Simulation summary

According to DFT (r2SCAN), Na9Li4Fe3Zr3Ti5O27 (space group P3) has a highest magnetic moment on any atom of 3.53 Bohr magnetons, a saturation magnetization of 0.00 T and an E(lowest non-FM order) − E(FM) of -409.7 meV per magnetic atom. At the DFT (r2SCAN) level, chalcopyrite AgGaSe2 (space group I-42d) shows a heat of formation of -0.5 eV per atom. Measurements on it find a formation enthalpy of -239.4 kJ/mol, or -0.6203 eV/atom (298 K, EMF). According to DFT (PBEsol), VPdSi (space group Pnma) has a heat of formation of -0.6 eV per atom. At the DFT (r2SCAN) level, AgZn5C3 (space group P1) shows a heat of formation of 0.0 eV per atom. At the DD-r2SCANH level, grossular (Ca3Al2Si3O12) shows an offset of the lowest direct gap above the band gap computed with DD-r²SCANH of 0.00 eV. According to r2SCAN+rVV10, Cu3Sb2 (space group Pnma) has a magnetic moment per atom of 0.0 Bohr magnetons per atom. According to r2SCAN+rVV10, Zn2O(CN2) (space group P-4m2) has a ρ_calc of 4.20 g cm⁻³, an energy relative to competing phases of 16 meV per atom and an E_coh of 4.57 eV per atom. At the DFT (r2SCAN) level, Ti3NbGe2 (space group Pm) shows a ρ_calc of 6.46 g cm⁻³, an energy relative to competing phases of -4 meV per atom, an E_coh of 5.37 eV per atom and a total DOS at the Fermi energy of 0.31 per eV per atom.